[r2SCAN] Ru (P63/mmc), interstitial O paired with Mg substituting for Ru, pair at 1.84 Å in a cell of 96 lattice sites, no bridging host atoms, 3 Ru in the first shell of O: nearest O–Ru separation = 1.90 angstrom